DFT results

lone Cr atom on a free-standing graphene membrane with a 21.8° tilt grain boundary consisting of pentagons and heptagons
functional: HSE06+rVV10 on r²SCAN+rVV10 geometries
remark: the same calculation in r2SCAN+rVV10 missed its lab check
E_sheet + E_free atom − E_sheet+atom at the most stable site: 0.71 eV
transition-state energy for penetration relative to the free atom: 5.64 eV
energy at the global minimum site vs. adatom on the pristine sheet: -0.46 eV
ΔE_TS for passing through the sheet (ref. adatom on pristine sheet): 5.90 eV

individual Ni atom on substrate-free graphene with an isolated C monovacancy
functional: rev-vdW-DF2 on r²SCAN+rVV10 geometries
remark: the same calculation in r2SCAN+rVV10 missed its lab check
E_sheet + E_free atom − E_sheet+atom at the most stable site: 6.73 eV
transition-state energy for penetration relative to the free atom: -4.80 eV
energy at the global minimum site vs. adatom on the pristine sheet: -5.22 eV
ΔE_TS for passing through the sheet (ref. adatom on pristine sheet): -3.29 eV

one Co atom on free-standing monolayer 1H-WSe2 with two Se vacancies, one in each face and as close as they can be
functional: rev-vdW-DF2 on r²SCAN+rVV10 geometries
remark: the same calculation in r2SCAN+rVV10 missed its lab check
E_sheet + E_free atom − E_sheet+atom at the most stable site: 3.60 eV
transition-state energy for penetration relative to the free atom: -2.31 eV
energy at the global minimum site vs. adatom on the pristine sheet: -1.53 eV
ΔE_TS for passing through the sheet (ref. adatom on pristine sheet): -0.24 eV

one Pb atom on free-standing monolayer 1H-WS2 with a vacancy of one W and all its six S neighbours
functional: HSE06+rVV10 on r²SCAN+rVV10 geometries
remark: the same calculation in r2SCAN+rVV10 missed its lab check; the empty opening is metastable
E_sheet + E_free atom − E_sheet+atom at the most stable site: 7.39 eV
energy at the global minimum site vs. adatom on the pristine sheet: -6.45 eV

one Nb atom on free-standing pristine monolayer 1T-TiS2
functional: r²SCAN+rVV10
remark: this method missed its lab check; a lower state that displaces an atom of the sheet isn't counted
E_sheet + E_free atom − E_sheet+atom at the most stable site: 6.16 eV
energy relative to bulk Nb at its deepest site: 0.60 eV

lone titanium (Ti) atom on free-standing monolayer h-BN with a six-atom vacancy (one ring) singly H-terminated at each of 6 rim atoms
functional: RPBE on r²SCAN+rVV10 geometries
remark: the same calculation in r2SCAN+rVV10 missed its lab check
E_sheet + E_free atom − E_sheet+atom at the most stable site: 0.48 eV
energy at the global minimum site vs. adatom on the pristine sheet: -0.11 eV

lone platinum adatom on suspended monolayer 1H-MoSe2 with a molybdenum monovacancy
functional: RPBE on r²SCAN+rVV10 geometries
remark: the same calculation in r2SCAN+rVV10 missed its lab check
E_sheet + E_free atom − E_sheet+atom at the most stable site: 6.74 eV
transition-state energy for penetration relative to the free atom: -6.58 eV
energy at the global minimum site vs. adatom on the pristine sheet: -4.70 eV
ΔE_TS for passing through the sheet (ref. adatom on pristine sheet): -4.55 eV

Al (space group Fm-3m), Mg-O pair (Mg on Al's site and interstitial O), 108-site supercell, 4.39 Å apart, sharing 1 host neighbour, O beside 4 Al
functional: RPBE on rescaled r²SCAN geometries
remark: not checked against measurements; takes r2SCAN's k-mesh correction, which is too large for this functional; may not be converged with the k-mesh
binding energy (positive for attraction): 0.038 eV

Na adatom on freestanding O-doped divacancy graphene with 4 O atoms substituted at the vacancy edge
functional: RPBE on r²SCAN+rVV10 geometries
remark: the same calculation in r2SCAN+rVV10 missed its lab check
E_sheet + E_free atom − E_sheet+atom at the most stable site: 1.11 eV
transition-state energy for penetration relative to the free atom: -0.01 eV
energy at the global minimum site vs. adatom on the pristine sheet: -0.67 eV
ΔE_TS for passing through the sheet (ref. adatom on pristine sheet): 0.43 eV

CuAl2 (space group No. 140), pair of carbon and oxygen interstitials, θ phase, 96-site supercell, C–O distance 4.82 Å, no common host neighbours, C coordinated by 4 Al and O by 4 Al
functional: PBEsol on rescaled r²SCAN geometries
remark: not checked against measurements; may not be converged with the k-mesh
binding energy (positive for attraction): 0.013 eV

Cu (space group No. 225), Zn_Cu-N_i pair, 4.02 Å pair in a 108-site cell, 1 host atom common to both first shells, N–Cu coordination number 6
functional: RPBE on rescaled r²SCAN geometries
remark: not checked against measurements
binding energy (positive for attraction): 0.008 eV

one Al atom on free-standing monolayer 1T-TiS2 with two S vacancies, one in each face and as close as they can be
functional: HSE06+rVV10 on r²SCAN+rVV10 geometries
remark: the same calculation in r2SCAN+rVV10 missed its lab check; the empty opening is metastable
E_sheet + E_free atom − E_sheet+atom at the most stable site: 3.25 eV
transition-state energy for penetration relative to the free atom: -1.73 eV
energy at the global minimum site vs. adatom on the pristine sheet: -0.20 eV
ΔE_TS for passing through the sheet (ref. adatom on pristine sheet): 1.32 eV

single Hf atom on freestanding 1T-PtS2 monolayer with one S vacancy in the top S layer
functional: r²SCAN+rVV10
remark: this method missed its lab check; a lower state that displaces an atom of the sheet isn't counted; a site away from the opening is lower
E_sheet + E_free atom − E_sheet+atom at the most stable site: 8.28 eV
energy relative to bulk Hf at its deepest site: -1.59 eV
energy at the global minimum site vs. adatom on the pristine sheet: -2.45 eV

single Ni atom on freestanding h-BN monolayer with a 21.8° tilt grain boundary of pentagon-heptagon (5-7) pairs containing N-N bonds
functional: rev-vdW-DF2 on r²SCAN+rVV10 geometries
remark: the same calculation in r2SCAN+rVV10 missed its lab check
E_sheet + E_free atom − E_sheet+atom at the most stable site: 2.27 eV
transition-state energy for penetration relative to the free atom: -0.37 eV
energy at the global minimum site vs. adatom on the pristine sheet: -1.16 eV
ΔE_TS for passing through the sheet (ref. adatom on pristine sheet): 0.74 eV

lone niobium adatom on suspended monolayer 1H-TaS2 with a tantalum monovacancy
functional: rev-vdW-DF2
remark: the same calculation in r2SCAN+rVV10 missed its lab check
E_sheet + E_free atom − E_sheet+atom at the most stable site: 12.80 eV
energy relative to bulk Nb at its deepest site: -5.46 eV
energy at the global minimum site vs. adatom on the pristine sheet: -5.92 eV

Ru (space group P63/mmc), N-N pair (interstitial N), 96-site supercell, 2.59 Å apart, sharing 2 host neighbours, each N beside 6 Ru
functional: PBEsol on rescaled r²SCAN geometries
remark: not checked against measurements
binding energy (positive for attraction): -0.316 eV

isolated Bi atom on free-standing monolayer 1H-MoS2 containing a tilt grain boundary of misorientation angle 21.8° made of 5- and 7-membered rings with S-S homoelemental bonds
functional: RPBE on r²SCAN+rVV10 geometries
remark: the same calculation in r2SCAN+rVV10 missed its lab check
E_sheet + E_free atom − E_sheet+atom at the most stable site: 0.16 eV
transition-state energy for penetration relative to the free atom: 2.77 eV
energy at the global minimum site vs. adatom on the pristine sheet: -0.21 eV
ΔE_TS for passing through the sheet (ref. adatom on pristine sheet): 2.72 eV

one Sn atom on free-standing pristine monolayer 1H-MoSe2
functional: rev-vdW-DF2 on r²SCAN+rVV10 geometries
remark: the same calculation in r2SCAN+rVV10 missed its lab check
E_sheet + E_free atom − E_sheet+atom at the most stable site: 1.11 eV
transition-state energy for penetration relative to the free atom: 3.13 eV

lone gold atom on a free-standing one-layer 1H-MoSe2 membrane with one missing Se atom in the top face
functional: HSE06+rVV10 on r²SCAN+rVV10 geometries
remark: the same calculation in r2SCAN+rVV10 missed its lab check
E_sheet + E_free atom − E_sheet+atom at the most stable site: 3.47 eV
transition-state energy for penetration relative to the free atom: 1.85 eV
energy at the global minimum site vs. adatom on the pristine sheet: -2.58 eV
ΔE_TS for passing through the sheet (ref. adatom on pristine sheet): 2.74 eV

one Na atom on free-standing monolayer 1T-ZrS2 with one S vacancy in the upper face
functional: rev-vdW-DF2 on r²SCAN+rVV10 geometries
remark: the same calculation in r2SCAN+rVV10 missed its lab check; a site away from the opening is lower
E_sheet + E_free atom − E_sheet+atom at the most stable site: 2.26 eV
energy at the global minimum site vs. adatom on the pristine sheet: 0.18 eV

one Pb atom on free-standing monolayer 1H-MoSe2 with one Se vacancy in the upper face
functional: rev-vdW-DF2 on r²SCAN+rVV10 geometries
remark: the same calculation in r2SCAN+rVV10 missed its lab check
E_sheet + E_free atom − E_sheet+atom at the most stable site: 3.28 eV
transition-state energy for penetration relative to the free atom: 3.09 eV

one Fe atom on free-standing monolayer 1H-MoTe2 with one Te vacancy in the upper face
functional: rev-vdW-DF2 on r²SCAN+rVV10 geometries
remark: the same calculation in r2SCAN+rVV10 missed its lab check
E_sheet + E_free atom − E_sheet+atom at the most stable site: 4.22 eV
transition-state energy for penetration relative to the free atom: -1.41 eV
energy at the global minimum site vs. adatom on the pristine sheet: -2.73 eV
ΔE_TS for passing through the sheet (ref. adatom on pristine sheet): 0.08 eV

lone tungsten adatom on suspended monolayer 1H-MoTe2 with a molybdenum monovacancy
functional: RPBE on r²SCAN+rVV10 geometries
remark: the same calculation in r2SCAN+rVV10 missed its lab check
E_sheet + E_free atom − E_sheet+atom at the most stable site: 10.82 eV
transition-state energy for penetration relative to the free atom: -3.28 eV
energy at the global minimum site vs. adatom on the pristine sheet: -9.76 eV
ΔE_TS for passing through the sheet (ref. adatom on pristine sheet): -2.22 eV

one Al atom on free-standing graphene with a divacancy whose 4 rim atoms are replaced by N and O in turn
functional: HSE06+rVV10 on r²SCAN+rVV10 geometries
remark: the same calculation in r2SCAN+rVV10 missed its lab check
E_sheet + E_free atom − E_sheet+atom at the most stable site: 3.72 eV
energy at the global minimum site vs. adatom on the pristine sheet: -2.58 eV